At the HSE06 ΔSCF on r²SCAN geometries level, F_S–Se_S in 2H-MoS₂ (P6₃/mmc) (2H polytype, at the measured lattice, charge +1, atom: Mo with 1 F at 2.21 Å, 4 S at 2.38 to 2.39 Å and 1 Se at 2.51 Å, 2.2 Å from the defect) (remark: such values missed their lab check, which had only other elements) shows a Mo 3d core-level shift (CLS) referenced to the ideal bulk crystal of 0.65 eV.

According to LAK ΔSCF on r²SCAN geometries, a Mo atom (bonded to 1 O at 2.10 Å, 1 C at 2.28 Å and 8 Mo at 2.61 to 3.26 Å; bonded to the added C; in the electrode's outer plane) at C on O's site (0.9 Å outside the electrode's outer plane) in a stack of sandwich of non-crystalline Al₂O₃ between molybdenum (110) slabs enriched in oxygen by 6.2 atoms per nm² (remark: atoms' shifts narrowly missed their lab check; one small model of the interface; the stack has a lower, rebuilt form; includes a wider rearrangement of the stack; atoms move off their sites) has a Mo 3d BE shift vs. the same atom without the defect of -0.37 eV.